Computed values

| crystal | space group | theory | D$_{calc}$ [g/cm3] | decomposition energy ΔE$_d$ (compound minus competing phases) [meV per atom] | cohesive energy (E$_{coh}$) [eV atom⁻¹] | electronic DOS g(E$_F$) [per eV per atom] |
|---|---|---|---|---|---|---|
| GeIrO4 | Cmmm | r2SCAN | 9.02 | 99 | 5.01 | 0.24 |